DFT results

Compound, Symmetry, Case, experiment, Theory, Remark, Result
amorphous SiO2 with a surface OH density of 4.1 nm⁻², -, "Cl atom (bonded to B; accepting an H bond from O; one of 3 alike) of intact adsorbed BCl3, 0.69 nm⁻² coverage", -, r²SCAN on r²SCAN+rVV10 geometries, "one small patch, and a learned potential made the glass; the surface is metastable, as it has a lower form", "initial-state Bader charge of Cl (no core hole) -0.71 e; Bader charge on core-ionised Cl, counting the hole's positive charge 0.05 e; adsorbate Bader electron gain in the core-hole state (overstates charge transfer) 0.10; max–min spread in initial-state Cl 2p3/2 chemical shifts among like atoms 0.30 eV"
monoclinic (P21/c) ZrO2 with Ce on 12.5% of the cation sites, -, "stress-free, one quasi-random Zr28Ce4O64 cell", -, r²SCAN+rVV10, -, effective number of nearest neighbors of Ce 6.6; mean Ce bond length 2.257 angstrom; effective number of nearest neighbors of Zr 6.7; mean Zr bond length 2.145 angstrom; effective number of nearest neighbors of O 3.4; mean O bond length 2.158 angstrom
Sc4Rh7Ge6, Im-3m, -, a = 8.126 Å (U4Re7Si6 type), DFT-r2SCAN, -, unit cell dimension a 8.123 angstrom
polar Pca2_1 Hf0.5Zr0.5O2(001) slab between the (110) faces of two molybdenum electrodes shorted together, -, "8 cation planes thick, ordered alloy, bcc Mo strained to fit the film, abrupt single-domain model, polarization counted from cubic fluorite, with 1/2 O removed and 1/2 F added for each outermost cation at its top interface, polarized away from the top interface", -, r²SCAN+rVV10, the same calculation in HSE06 missed its lab check, electron injection barrier at the electrode from which the polarization points away 1.55 eV; electron barrier Φe at the interface with positive bound polarization charge 1.43 eV; EF − EV at the interface that the polarisation points away from 3.06 eV; Schottky barrier for holes ΦBp (P toward the contact) 3.18 eV